Computed values

According to rev-vdW-DF2//r2SCAN+rVV10, the reaction C (second layer) + Si (top layer) → C (top layer) + Si (second layer) (direct exchange between the top two layers; the two bonded atoms swap places directly, with no adatom or vacancy to help) on clean strained-Si (001) surface (2×1, +3.0% in-plane strain) (2.51 nm² cell) (remark: not checked against measurements; a bare dimer is flat rather than buckled in some state; a structure isn't fully relaxed; its electronic state is in doubt; on this stretched face a flat dimer may be lower; the path was followed in a higher electronic state; the reference surface relaxed to a lower form; the surface rearranged as it relaxed) has an activation barrier of 1.36 eV.
According to HSE06-D3(BJ)//r2SCAN+rVV10, the etch step Br2(g) → Br (held as an anion, near the surface but with no covalent bond to it) + Br (on a further Ge and a further Ge), with the surface's Ge-Ge parted (the first reaction of Br2 near the Ge-Ge back bond of (*Ge)2GeBr2; once the site has reacted with 1 HBr) on (2×1)-reconstructed Ge(100) surface with each dimer atom capped by a single H (1.28 nm² cell) (remark: r2SCAN+rVV10 missed its lab check on barriers; another bond may react more easily) has an activation barrier (from the adsorbed state) of 0.54 eV, a transition-state energy (relative to the separated reactants) of 0.01 eV, a reverse barrier of 0.84 eV and an overall barrier (largest rise from any state to a later one) of 0.54 eV.
At the rev-vdW-DF2//r2SCAN+rVV10 level, the reaction O-TiBr3* + H2O → O-TiBr2(OH)* + HBr (co-reactant's ligand exchange; following O-H* + TiBr4 → O-TiBr3* + HBr; the grafted Ti is bonded to one O of the surface) on low-cristobalite SiO₂(101) carrying 4.9 single (Q³) SiOH groups per 100 Å² (1.63 nm² cell) (remark: r2SCAN+rVV10 missed its lab check on barriers) shows an activation barrier (from the adsorbed state) of 0.82 eV, a transition-state energy (relative to the separated reactants) of -0.08 eV, a reverse barrier (from the adsorbed products) of 0.25 eV and an overall barrier (largest rise from any state to a later one, desorption included) of 0.95 eV.
According to r2SCAN+rVV10, the reaction Si-O + NH3 → Si-NH2 + H-O of one molecule with one Si-O bond in a-Hf₂Si₂O₅N₂ (at one 1.61 Å bond picked for a low transition state, with the attacked Si bonded to 3 O and 1 N, and the leaving O to 1 Si and 1 Hf at an angle of 166° to the bond) (remark: barely checked against measurements; a learned potential made the glass; other bonds change too; probably about 0.2 eV too low, to judge by coupled cluster on molecules; the search is unsure in glasses with a metal; the highest of 2 saddles; includes the molecule's move from another atom, where it may react more easily; the attacked bond doesn't fully break; a higher saddle may lie on the way) has an activation barrier (from the molecule's lowest state beside the bond) of 1.21 eV.